Compound	Symmetry	Functional	Result	expt.
α-LaB3O6	-	r2SCAN shifted to the HSE06 gap	refractive index at 589 nm at 10° to the c axis 1.67; n (λ = 589 nm, E at 48° to a) 1.74; RI at 589 nm (along b) 1.75	refractive index 1.798 (monoclinic, single crystal, at 589 nm, greatest principal value)
KHoMo2O8	Pbcn	r2SCAN shifted to the HSE06 gap	refractive index at 589 nm for light polarized along a 2.00; RI at 589 nm (along b) 2.00; index of refraction for c-polarized light (589 nm) 1.98	-
Te	P63mc	r2SCAN shifted to the HSE06 gap + SOC	n_⊥c (λ = 589 nm) 3.61; index of refraction for c-polarized light (589 nm) 4.81	Te (P3121): refractive index 4.8 (in the basal plane, 300 K), refractive index 6.2 (along c)
magnetoplumbite-type PbAl12O19	-	r2SCAN shifted to the HSE06 gap	n_⊥c (λ = 589 nm) 1.85; index of refraction for c-polarized light (589 nm) 1.82	-